Simulation summary

r2SCAN meta-GGA gives Sn₃SbO₈ (space group Immm) a shear modulus G of 88 GPa and a Young's modulus (Y) of 229 GPa.

r2SCAN+rVV10 predicts that GaPtSe₃ (space group P-3m1) has a shear modulus G of 24 GPa and a Young's modulus (Y) of 59 GPa.

r2SCAN meta-GGA predicts that Sr2CaSn6N6 (space group R-3) has a shear modulus G of 28 GPa and a Young's modulus (Y) of 67 GPa.

r2SCAN+rVV10 gives Mg₃Si₂Te₆ (space group R-3) a shear modulus G of 23 GPa and a Young's modulus (Y) of 56 GPa.

r2SCAN meta-GGA predicts that W₂Si₃O₁₂ (space group P1) has a shear modulus G of 41 GPa and a Young's modulus (Y) of 84 GPa.

r2SCAN meta-GGA gives CrHf₂C₃ (space group P6₃/mmc) a shear modulus G of 167 GPa and a Young's modulus (Y) of 405 GPa.

r2SCAN meta-GGA gives BiRhSm (space group Pnma) a shear modulus G of 33 GPa and a Young's modulus (Y) of 90 GPa.

r2SCAN+rVV10 gives Ag2GeTe3 (space group Cmc21) a shear modulus G of 14 GPa and a Young's modulus (Y) of 37 GPa.

r2SCAN meta-GGA predicts that Al₂Ta₃C (space group P4₁32) has a shear modulus G of 134 GPa and a Young's modulus (Y) of 334 GPa.

r2SCAN+rVV10 gives SnCs₅As₂P (space group Pnma) a shear modulus G of 7 GPa and a Young's modulus (Y) of 19 GPa.

DFT (PBEsol) gives YCa₂ (space group I4/mmm) a shear modulus G of 11 GPa and a Young's modulus (Y) of 27 GPa.

r2SCAN+rVV10 predicts that Os₂MoMg (space group Fm-3m) has a shear modulus G of 135 GPa and a Young's modulus (Y) of 347 GPa.